First-principles data

| crystal | space group | case | theory | remark | density of states within about 0.4 eV of the Fermi level [states/eV per atom] |
|---|---|---|---|---|---|
| Li2RhGa | F-43m | neutral Rh vacancy defect (Vac_Rh), supercell of 32 atoms | SCAN+rVV10 | doubtful: the cell isn't fully relaxed | 0.315 |
| Pt5Se8Te2 | P-1 | Sb substituting for Se (site 1 of 4), 1 in 16 | r2SCAN+D3(BJ) | - | 0.227 |